First-principles data

diamond cubic Si (space group Fd-3m), B on Si's site next to Te on Si's site, net spin 0 μB at charge +1 and 1 μB at charge 0; HISS (remark: depends on the cell's size; such values missed their lab check); Franck–Condon relaxation energy in charge state +1 after a vertical transition from charge state 0 0.02 eV; HR factor, q = +1, starting at the q = 0 geometry 0.55; effective phonon energy ħΩ in charge state +1, along the +1/0 configuration coordinate 39 meV; Franck–Condon relaxation energy in charge state 0 after a vertical transition from charge state +1 0.02 eV; HR factor, q = 0, starting at the q = +1 geometry 0.52; effective phonon energy ħΩ in charge state 0, along the +1/0 configuration coordinate 37 meV
wurtzite GaN (space group P63mc, #186), Li_Ga–F_i pair, net spin moment: 1 μB for charge -2, 0 μB for charge -3; r²SCAN (remark: the pair isn't bound at some charges; such values missed their lab check); Franck–Condon relaxation energy in charge state -2 after a vertical transition from charge state -3 0.71 eV; HR factor, q = -2, starting at the q = -3 geometry 20; effective phonon energy ħΩ in charge state -2, along the -2/-3 configuration coordinate 31 meV; Franck–Condon relaxation energy in charge state -3 after a vertical transition from charge state -2 1.00 eV; HR factor, q = -3, starting at the q = -2 geometry 25; effective phonon energy ħΩ in charge state -3, along the -2/-3 configuration coordinate 36 meV